{"compound": "MgLaNi₂Ga₂ intermetallic", "space_group": "P3̄m1, trigonal", "system": "(112̄0) facet, film 6.3 angstroms in thickness", "method": "HSE06", "remark": "doubtful: it includes the strain energy of another functional's geometry", "surface formation energy [J/m2]": 1.29}